Simulation summary

Pb-substituted anatase TiO2 with 1 Pb on the Ti sublattice and 1 vacancy on the O sublattice per 12 f.u. (most favorable arrangement found, P1 symmetry, no external stress) was studied in r²SCAN+rVV10 (remark: not checked against measurements; the anatase cell is partly reconstructed), where its ECoN(Pb) equals 3.8, its greatest distance of any Pb atom from its ideal site equals 0.43 Å and its greatest distance of any O atom from its ideal site equals 1.05 Å.
Within r²SCAN+rVV10, an anatase TiO2 supercell of 8 formula units with 1 Pb substituting for Ti and 2 F for O (energetically most favorable arrangement found, stress-free cell (P-42m)) (remark: not checked against measurements) is found to have an ECoN(Pb) of 6, a greatest distance of any Pb atom from its ideal site of 0.00 Å, a greatest distance of any O atom from its ideal site of 0.70 Å and a greatest distance of any F atom from its ideal site of 0.90 Å.
Within r²SCAN+rVV10, the tetragonal (P42/nmc) phase of Hf0.5Zr0.5O2 doped with Pb on 6.25% of cation sites, with 3.12% of the O sites vacant for charge compensation (σ = 0, single SQS configuration, Hf15Zr15Pb2O62) (remark: the tetragonal cell is distorted, and is tetragonal only on average) is found to have an ECN of Pb of 6.0, an average length of bonds to Pb of 2.443 Å, an ECN of Hf of 6.5, an average length of bonds to Hf of 2.122 Å, an ECN of Zr of 6.8 and an average length of bonds to Zr of 2.158 Å.
Pb-substituted Ruddlesden-Popper Sr3Ti2O7 (2 Pb on Sr sites per 2 f.u.) (energetically most favorable arrangement found, stress-free cell (P-1)) was studied in r²SCAN+rVV10 (remark: not checked against measurements), where its ECoN(Pb) equals 6.1, its greatest distance of any Pb atom from its ideal site equals 0.17 Å, its mean Ti–X distance (X = bonded atom) equals 1.951 Å, its length of the shortest bond to any titanium atom equals 1.858 Å, its ECoN(Ti) equals 5.8 and its greatest distance of any Ti atom from its ideal site equals 0.02 Å.
Pb-doped Pbcn Hf0.5Zr0.5O2 (3.12 cat.% Pb) with compensating O vacancies on 1.56% of O sites (σ = 0, single SQS configuration, Zr16Hf15PbO63) was studied in r²SCAN+rVV10, where its ECN of Pb equals 4.9, its average length of bonds to Pb equals 2.375 Å, its ECN of Hf equals 5.7, its average length of bonds to Hf equals 2.078 Å, its ECN of Zr equals 5.7 and its average length of bonds to Zr equals 2.092 Å.
monoclinic (P21/c) ZrO2 with Pb on 6.25% of the cation sites and compensating vacancies on 3.12% of the O sites (stress-free, one quasi-random Zr30Pb2O62 cell) was studied in r²SCAN+rVV10, where its ECN of Pb equals 4.4, its average length of bonds to Pb equals 2.351 Å, its ECN of Zr equals 6.5, its average length of bonds to Zr equals 2.137 Å, its ECN of O equals 3.3 and its average length of bonds to O equals 2.141 Å.